Calculated properties

Formula	Space group	System	Theory	Remark	Result
InGaZnO4 (amorphous, quench rate = 3 K/ps)	-	O atom (bonded to 1 In and 2 Zn; 3.18 Å from the defect) at interstitial H (charge -1; as H on metal; nearest metals Zn at 1.7 Å, Ga at 1.8 Å, Ga at 3.0 Å, Zn at 3.3 Å and Ga at 3.3 Å)	DFT-r2SCAN	not checked against measurements; a learned potential made the glass; usually not the lowest form at this charge; includes a lasting rearrangement of the glass; without the cell's charged background, about 0.2 eV higher per unit of positive charge; with the core hole its sign may differ	initial-state O 1s binding-energy shift (relative to its element's mean in the defect-free film) -0.95 eV; initial-state O 1s binding-energy shift (relative to the same atom without the defect) -0.03 eV
RhSi	Pnma	N trapped at a vacancy of Rh, N next to 3 Si and 1 Rh	r2SCAN+rVV10 on rescaled r2SCAN geometries	not checked against measurements	binding energy of interstitial N to the vacancy (positive if they attract, without zero-point energy) 2.23 eV; binding energy of interstitial N to the vacancy (positive if they attract, with zero-point energy from r2SCAN) 2.23 eV
homonuclear pair of neutral nickel atoms in isolation	-	ΔE = E_pair − ΣE_atom, lowest electronic state identified	scalar-relativistic CCSD(T)	not checked against measurements	interaction energy (1.2 Å apart) 26.63 eV; interaction energy (1.3 Å apart) 15.28 eV; interaction energy (1.4 Å apart) 8.548 eV; interaction energy (1.5 Å apart) 4.314 eV; interaction energy (2 Å apart) -1.345 eV
amorphous In-Ga-Zn oxide (In:Ga:Zn = 2:1:3)	-	O atom (bonded to 1 In, 1 Ga and 2 Zn; 3.90 Å from the defect) at interstitial H (charge -1; as a hydroxyl; nearest metals Zn at 2.4 Å, Zn at 2.5 Å, In at 2.6 Å, In at 2.6 Å and In at 2.7 Å)	HSE06 on r2SCAN geometries	such values missed their lab check; a learned potential made the glass; metals trap two of the electrons, and in HSE06 such forms are almost never as stable as charge +1; includes a lasting rearrangement of the glass	quadrupole coupling C_Q of ¹⁷O 2.24 MHz
reaction CuI* + Al* → AlI* + Cu* on Cu(111)	-	-	rev-vdW-DF2	this method missed its lab check; close to its periodic image, so may depend on the cell's size; a lower minimum lies just before the saddle; the top lies below the separated reactants or products	activation barrier from the separately adsorbed reactants -0.19 eV
the reaction CH3C(CH)CH* → CH3CCH* + CH* on Al/Ir-terminated IrAl(110)	-	-	rev-vdW-DF2	not checked against measurements	reaction energy (each species adsorbed separately) 0.08 eV
tetragonal titanium aluminide (TiAl)	P4/mmm	one S atom captured by the Ti monovacancy, S coordination: 4 Ti + 8 Al, incl. E_f of the Ti vacancy, μ_S from S2(g), μ_Ti from elemental Ti	DFT-r2SCAN	not checked against measurements; run without spin, though r2SCAN would give the crystal moments	solution energy (without zero-point energy) -0.31 eV; solution energy (with zero-point energy) -0.30 eV
rock-salt MgO supercell with 1 of its 16 Mg atoms replaced by Be	-	(111) film clamped to the lattice of NbN, space group Cm, pseudocubic axes a ≤ b ≤ c, single domain at 0 K and fixed strain	DFT (LDA)	not checked against measurements; r2SCAN+rVV10 misses the rise in permittivity seen in real (Be,Mg)O films	permittivity between fields of ±1 MV/cm (normal to the film) 12.0; polarization induced by 1 MV/cm (normal to the film) 0.97 μC/cm²; energy density stored at 1 MV/cm (normal to the film) 0.49 J/cm³
cyclo[CH(CH(CH3)2)CH2CH2CH(CH3)CH2CH2] adsorbed on Ru(10-11)	-	-	rev-vdW-DF2	this method missed its lab check	adsorption energy (negative if bound) -1.24 eV; formation energy (against CH4(g) and H2(g)) 4.99 eV
cubic germanium (Ge)	Fd-3m	relaxed [100] tensile loading at a fixed hydrostatic pressure of 8 GPa, with the pressurized crystal as the stress and strain reference	DFT-r2SCAN	past the first instability in r2SCAN	true tensile stress (at 22.5% tensile strain) 22.4 GPa; true tensile stress (at 23.5% tensile strain) 22.5 GPa; true tensile stress (at 25% tensile strain) 22.2 GPa; true tensile stress (at 27.5% tensile strain) 21.0 GPa
interstitial H in amorphous Ga-Zn-O with an Ga/Zn atomic ratio of 1/5	-	Fermi energy at EC, chemical potential set by ½H2	DD-PBE0	a learned potential made the glass; not checked against measurements	standard deviation over sites of the formation energy (charge +1) 0.28 eV; standard deviation over sites of the formation energy (charge -1, counting only the hydride at -1) 0.32 eV
the gas-phase reaction InMe2Et → InMeEt + Me	-	-	r2SCAN-D4//PBE0-D3(BJ)	not checked against measurements	bond dissociation enthalpy at 298 K 236.4 kJ/mol